Computed values

In$_{2}$AlPAs$_{2}$ [P1], neutral arsenic self-interstitial (As$_{i}$), simulation box of 24 atoms / PBEsol+D3(BJ) (remark: doubtful) / M$_{tot}$ per cell: 0.103 Bohr magnetons / largest on-site spin moment: 0.029 Bohr magnetons
Hf$_{6}$NO [R$\bar{3}$], neutral nitrogen monovacancy (VN), relative to the pure elements, supercell of 32 atoms / MACE-MPA-0 (machine-learned potential) / E$_{f}$: 4.07 eV
orthorhombic MnAl$_{6}$, antimony replacing aluminum (SbAl) (site 1 of 3), 1 of 24 replaced / HSE / energy of substitution: 0.93 eV
AmP [Fm-3m], (001) surface, 14.0 Å film / r²SCAN / work function: 3.79 eV